r²SCAN+rVV10 predicts that LaGaN in Cmcm has a theoretical density of 6.83 g/cm^3, a decomposition energy ΔE$_{d}$ (compound minus competing phases) of 63 meV atom⁻¹, an atomization energy per atom of 5.17 eV atom⁻¹ and a N(E$_{F}$) of 0.22 per eV per atom.
r²SCAN+rVV10 predicts that RbSc4B6O2 in R-3m has a V/N of 11.3 Å³ per atom.